Computed values

1. aq. ClO⁻ oxidation of SiH(GeH$_3$)(OH)-GeH$_3$ (Si-Ge bond, cluster model for SiGe), 3 further explicit waters, etchant at 1 mol/L, one-step oxidation: ωB97M-V/SMD//B3LYP-D4 (remark: this method missed its lab check; the change with temperature is unreliable; only the oxidant's O transfer was searched, and its Cl transfer may be much faster; ωB97M-V's barriers for Ge and SiGe are far above those from measured etch rates) Gibbs energy of activation at 80 °C taken as the largest increase from the reactants or any preceding minimum 50.6 kJ/mol, log10 k (Eyring, per bond, k in s⁻¹, 80 °C, 1 M etchant) 5.4
2. the aqueous cleavage of the Si-O bond of Si(C(CH3)3)(OH)2-OSiH3 (a cluster model of a low-k film or a silane's monolayer) by water (helped by H3PO4), 3 further explicit waters, etchant at 1 mol/L, associative path: ωB97M-V/SMD//B3LYP-D4 (remark: this method missed its lab check; the change with temperature is unreliable) Gibbs energy of activation at 80 °C taken as the largest increase from the reactants or any preceding minimum 127.0 kJ/mol, log10 k (Eyring, per bond, k in s⁻¹, 80 °C, 1 M etchant) -5.9, Gibbs energy of activation at 160 °C taken as the largest increase from the reactants or any preceding minimum 144.4 kJ/mol, log10 k (Eyring, per bond, k in s⁻¹, 160 °C, 1 M etchant) -4.5
3. the aqueous oxidation of the Si-Si bond of SiH(OH)-Si on an edge of a ten-atom cage cut from silicon and capped with H, as on a (100) face (a cluster model of silicon) by H2O2 with HCl, 3 further explicit waters, etchant at 1 mol/L, its parts already together, multistep oxidation: ωB97M-V/SMD//B3LYP-D4 (remark: this method missed its lab check; the change with temperature is unreliable) Gibbs energy of activation at 80 °C taken as the largest increase from the reactants or any preceding minimum 113.0 kJ/mol, log10 of the per-bond transition state theory rate in s⁻¹ at 80 °C with 1 M preformed etchant complex -3.9
4. aqueous Si-Si bond oxidation reaction Si(SiH$_3$)(OH)$_2$-SiH$_3$ + H$_2$SO$_5$ (cluster model of silicon), 3 further explicit waters, etchant at 1 mol/L, its parts already together, one-step oxidation: ωB97M-V/SMD//B3LYP-D4 (remark: this method missed its lab check; the change with temperature is unreliable) Gibbs energy of activation at 80 °C taken as the largest increase from the reactants or any preceding minimum 104.2 kJ/mol, log10 of the per-bond transition state theory rate in s⁻¹ at 80 °C with 1 M preformed etchant complex -2.5, Gibbs energy of activation at 130 °C taken as the largest increase from the reactants or any preceding minimum 113.8 kJ/mol, log10 of the per-bond transition state theory rate in s⁻¹ at 130 °C with 1 M preformed etchant complex -1.8
5. the aqueous cleavage of the Si-C bond of Si(OH)F2-CH2SiH3 (a cluster model of SiC or SiCO) by NH2O⁻, 3 further explicit waters, etchant at 1 mol/L, associative path: ωB97M-V/SMD//B3LYP-D4 (remark: this method missed its lab check; the change with temperature is unreliable) maximum Gibbs energy rise from the reactants or any on- or off-path minimum to a later transition state at 80 °C 118.9 kJ/mol, log10 k (Eyring, per bond, k in s⁻¹, 80 °C, 1 M etchant) -4.7
6. Ti-N cleavage by aqueous OH⁻ etchant on surface-oxidized Ti nitride (surface cluster model Ti(OH)$_3$-NHTi(OH)$_3$), 3 further explicit waters, etchant at 1 mol/L, hydrolysis: ωB97M-V/SMD//B3LYP-D4 (remark: this method missed its lab check; the change with temperature is unreliable; the metal has fewer neighbors than in many solids, so may react far more easily than its film; the metal may hold too few waters; ωB97M-V's barriers on metals are below measured ones; forms with a further bridge, which can be much lower, were left out) Gibbs energy of activation at 80 °C taken as the largest increase from the reactants or any preceding minimum 16.2 kJ/mol, log10 k (Eyring, per bond, k in s⁻¹, 80 °C, 1 M etchant) 10.5
7. Ti–O bond cleavage in Ti(OH)$_3$-OTi(OH)$_3$ (a cluster model of TiO$_2$) by HF$_2$⁻ in aqueous solution, no further explicit waters, etchant at 1 mol/L, a path on which the metal first binds the new group: ωB97M-V/SMD//B3LYP-D4 (remark: this method missed its lab check; the change with temperature is unreliable; the metal has fewer neighbors than in many solids, so may react far more easily than its film; the metal may hold too few waters; with so few waters the barrier may be far off; ωB97M-V's barriers on metals are below measured ones; forms with a further bridge, which can be much lower, were left out) Gibbs energy of activation at 80 °C taken as the largest increase from the reactants or any preceding minimum 45.8 kJ/mol, log10 k (Eyring, per bond, k in s⁻¹, 80 °C, 1 M etchant) 6.1
8. aqueous oxidation of the Si-H bond of Si(SiH$_3$)F$_2$-H (a cluster model of silicon) by H$_2$O$_2$ with HCl, 3 further explicit waters, etchant at 1 mol/L, its parts already together, multistep oxidation: ωB97M-V/SMD//B3LYP-D4 (remark: this method missed its lab check; the change with temperature is unreliable) Gibbs energy of activation at 80 °C taken as the largest increase from the reactants or any preceding minimum 112.4 kJ/mol, log10 of the per-bond transition state theory rate in s⁻¹ at 80 °C with 1 M preformed etchant complex -3.8
9. reaction of OH⁻ with the SiGe oxide model cluster Ge(OH)F$_2$-OSiH$_3$ in water that breaks the Ge–O bond, 3 further explicit waters, etchant at 1 mol/L, associative path: ωB97M-V/SMD//B3LYP-D4 (remark: this method missed its lab check; the change with temperature is unreliable) Gibbs energy of activation at 80 °C taken as the largest increase from the reactants or any preceding minimum 57.6 kJ/mol, log10 k (Eyring, per bond, k in s⁻¹, 80 °C, 1 M etchant) 4.3
10. the aqueous cleavage of the Ti-O bond of TiF3-OSi(OH)3 (a cluster model of a silicate of Ti) by HF, 3 further explicit waters, etchant at 1 mol/L, a path on which the metal first binds the new group: ωB97M-V/SMD//B3LYP-D4 (remark: this method missed its lab check; the change with temperature is unreliable; the metal has fewer neighbors than in many solids, so may react far more easily than its film; the metal may hold too few waters; ωB97M-V's barriers on metals are below measured ones; forms with a further bridge, which can be much lower, were left out) Gibbs energy of activation at 80 °C taken as the largest increase from the reactants or any preceding minimum 42.1 kJ/mol, log10 k (Eyring, per bond, k in s⁻¹, 80 °C, 1 M etchant) 6.6
11. wet-etch step in which NH$_3$ in water breaks the Si-O bond of the SiO$_2$ cluster model Si(OSiH$_3$)$_3$-OH, 3 further explicit waters, etchant at 1 mol/L, associative path: ωB97M-V/SMD//B3LYP-D4 (remark: this method missed its lab check; the change with temperature is unreliable) Gibbs energy of activation at 80 °C taken as the largest increase from the reactants or any preceding minimum 149.1 kJ/mol, log10 k (Eyring, per bond, k in s⁻¹, 80 °C, 1 M etchant) -9.2
12. hydrolytic cleavage of the Si–O bond in aqueous Si(OH)$_3$-OH, no further explicit waters, etchant at 1 mol/L, associative path: ωB97M-V/SMD//B3LYP-D4 (remark: this method missed its lab check; the change with temperature is unreliable) Gibbs energy of activation at 80 °C taken as the largest increase from the reactants or any preceding minimum 145.7 kJ/mol, base-10 logarithm of the per-bond Eyring rate (s⁻¹) in neat water at 80 °C -8.7, Gibbs energy of activation at 160 °C taken as the largest increase from the reactants or any preceding minimum 154.5 kJ/mol, base-10 logarithm of the per-bond Eyring rate (s⁻¹) in neat water at 160 °C -5.7
13. wet-etch step in which aqueous HF$_2$⁻ and NH$_4$⁺ together break the W-O bond of the WO$_3$ model WO$_2$(OH)-OWO$_2$OH, 3 further explicit waters, etchant at 1 mol/L, its parts already together, a path on which the metal first binds the new group: ωB97M-V/SMD//B3LYP-D4 (remark: this method missed its lab check; the change with temperature is unreliable; the vibrations don't confirm a saddle; the metal has fewer neighbors than in many solids, so may react far more easily than its film; the metal may hold too few waters; ωB97M-V's barriers on metals are below measured ones; forms with a further bridge, which can be much lower, were left out) Gibbs energy of activation at 80 °C taken as the largest increase from the reactants or any preceding minimum 55.0 kJ/mol, log10 of the per-bond transition state theory rate in s⁻¹ at 80 °C with 1 M preformed etchant complex 4.7
14. the aqueous cleavage of the Si-Si bond of SiF3-SiH3 (a cluster model of silicon) by water (helped by H3PO4), 3 further explicit waters, etchant at 1 mol/L, associative path: ωB97M-V/SMD//B3LYP-D4 (remark: this method missed its lab check; the change with temperature is unreliable) Gibbs energy of activation at 80 °C taken as the largest increase from the reactants or any preceding minimum 129.9 kJ/mol, log10 k (Eyring, per bond, k in s⁻¹, 80 °C, 1 M etchant) -6.3, Gibbs energy of activation at 160 °C taken as the largest increase from the reactants or any preceding minimum 146.5 kJ/mol, log10 k (Eyring, per bond, k in s⁻¹, 160 °C, 1 M etchant) -4.7
15. the aqueous cleavage of the In-P bond of In(OH)2(H2O)-PH2 (a cluster model of InP) by HF, 4 further explicit waters, etchant at 1 mol/L, a path on which the metal first binds the new group: ωB97M-V/SMD//B3LYP-D4 (remark: this method missed its lab check; the change with temperature is unreliable; the metal has fewer neighbors than in many solids, so may react far more easily than its film; the metal may hold too few waters; ωB97M-V's barriers on metals are below measured ones) maximum Gibbs energy rise from the reactants or any on- or off-path minimum to a later transition state at 80 °C 83.7 kJ/mol, log10 k (Eyring, per bond, k in s⁻¹, 80 °C, 1 M etchant) 0.5
16. wet-etch step in which HBr in water breaks the Zn-S bond of the ZnS cluster model Zn(OH)(H$_2$O)$_2$-SH, 3 further explicit waters, etchant at 1 mol/L, its parts already together, direct path with no adduct: ωB97M-V/SMD//B3LYP-D4 (remark: this method missed its lab check; the change with temperature is unreliable; the metal has fewer neighbors than in many solids, so may react far more easily than its film; the metal may hold too few waters; ωB97M-V's barriers on metals are below measured ones) maximum Gibbs energy rise from the reactants or any on- or off-path minimum to a later transition state at 80 °C 58.3 kJ/mol, log10 of the per-bond transition state theory rate in s⁻¹ at 80 °C with 1 M preformed etchant complex 4.2
17. the aqueous cleavage of the Si-C bond of Si(OH)F2-CH3 (a cluster model of a low-k organosilicate) by water (helped by NH3), 3 further explicit waters, etchant at 1 mol/L, associative path: ωB97M-V/SMD//B3LYP-D4 (remark: this method missed its lab check; the change with temperature is unreliable) Gibbs energy of activation at 80 °C taken as the largest increase from the reactants or any preceding minimum 159.2 kJ/mol, log10 k (Eyring, per bond, k in s⁻¹, 80 °C, 1 M etchant) -10.7
18. breaking of the Si-N bond by OH⁻(aq) in SiN_x modeled as the cluster Si(NH$_2$)$_3$-NH$_2$, 1 further explicit water, etchant at 1 mol/L, associative path: ωB97M-V/SMD//B3LYP-D4 (remark: this method missed its lab check; the change with temperature is unreliable; with so few waters the barrier may be far off; ωB97M-V's Si-N barriers are far below those from measured etch rates) Gibbs energy of activation at 80 °C taken as the largest increase from the reactants or any preceding minimum 69.8 kJ/mol, log10 k (Eyring, per bond, k in s⁻¹, 80 °C, 1 M etchant) 2.5
19. combined attack of HF and H$_3$O⁺ on a Hf(OH)F$_2$-OHf(OH)$_3$ cluster representing HfO$_2$ with Hf–O bond rupture in aqueous medium, 3 further explicit waters, etchant at 1 mol/L, its parts already together, a path on which the metal first binds the new group: ωB97M-V/SMD//B3LYP-D4 (remark: this method missed its lab check; the change with temperature is unreliable; the metal has fewer neighbors than in many solids, so may react far more easily than its film; the metal may hold too few waters; ωB97M-V's barriers on metals are below measured ones; forms with a further bridge, which can be much lower, were left out) Gibbs energy of activation at 80 °C taken as the largest increase from the reactants or any preceding minimum 56.9 kJ/mol, log10 of the per-bond transition state theory rate in s⁻¹ at 80 °C with 1 M preformed etchant complex 4.5
20. F⁻-induced Si–Ge bond scission in the SiGe model cluster Si(OH)$_3$-Ge(SiH$_3$)$_3$ in water, 3 further explicit waters, etchant at 1 mol/L, associative path: ωB97M-V/SMD//B3LYP-D4 (remark: this method missed its lab check; the change with temperature is unreliable; ωB97M-V's barriers for Ge and SiGe are far above those from measured etch rates) Gibbs energy of activation at 80 °C taken as the largest increase from the reactants or any preceding minimum 49.5 kJ/mol, log10 k (Eyring, per bond, k in s⁻¹, 80 °C, 1 M etchant) 5.6
21. aqueous-phase Si–O bond scission in the SiO$_2$ cluster model Si(OH)F$_2$-OSi(OH)$_3$ by HF in the presence of HCl, 3 further explicit waters, etchant at 1 mol/L, its parts already together, associative path: ωB97M-V/SMD//B3LYP-D4 (remark: this method missed its lab check; the change with temperature is unreliable) Gibbs energy of activation at 80 °C taken as the largest increase from the reactants or any preceding minimum 47.8 kJ/mol, log10 of the per-bond transition state theory rate in s⁻¹ at 80 °C with 1 M preformed etchant complex 5.8
22. splitting of the Ti–N bond of Ti(OH)$_3$-NH$_2$ (a molecular model of the oxidised surface of titanium nitride) on reaction with H$_3$PO$_4$ in water, 3 further explicit waters, etchant at 1 mol/L, a path on which the metal first binds the new group: ωB97M-V/SMD//B3LYP-D4 (remark: this method missed its lab check; the change with temperature is unreliable; the metal has fewer neighbors than in many solids, so may react far more easily than its film; the metal may hold too few waters; ωB97M-V's barriers on metals are below measured ones) Gibbs energy of activation at 80 °C taken as the largest increase from the reactants or any preceding minimum 43.2 kJ/mol, log10 k (Eyring, per bond, k in s⁻¹, 80 °C, 1 M etchant) 6.5, Gibbs energy of activation at 160 °C taken as the largest increase from the reactants or any preceding minimum 42.4 kJ/mol, log10 k (Eyring, per bond, k in s⁻¹, 160 °C, 1 M etchant) 7.8
23. Al–N bond cleavage in AlF$_2$(H$_2$O)-NHAl(OH)$_2$(H$_2$O) (a cluster model of AlN) by HF$_2$⁻ in aqueous solution, 3 further explicit waters, etchant at 1 mol/L, a path on which the metal first binds the new group: ωB97M-V/SMD//B3LYP-D4 (remark: this method missed its lab check; the change with temperature is unreliable; the metal has fewer neighbors than in many solids, so may react far more easily than its film; the metal may hold too few waters; ωB97M-V's barriers on metals are below measured ones; forms with a further bridge, which can be much lower, were left out) Gibbs energy of activation at 80 °C taken as the largest increase from the reactants or any preceding minimum 35.0 kJ/mol, log10 k (Eyring, per bond, k in s⁻¹, 80 °C, 1 M etchant) 7.7
24. aqueous-phase Si–C scission by H$_3$PO$_4$ in the Si(OH)F$_2$-CH$_2$SiH$_3$ cluster model of SiC or SiCO, 3 further explicit waters, etchant at 1 mol/L, associative path: ωB97M-V/SMD//B3LYP-D4 (remark: this method missed its lab check; the change with temperature is unreliable) Gibbs energy of activation at 80 °C taken as the largest increase from the reactants or any preceding minimum 176.5 kJ/mol, log10 k (Eyring, per bond, k in s⁻¹, 80 °C, 1 M etchant) -13.2, Gibbs energy of activation at 160 °C taken as the largest increase from the reactants or any preceding minimum 194.5 kJ/mol, log10 k (Eyring, per bond, k in s⁻¹, 160 °C, 1 M etchant) -10.5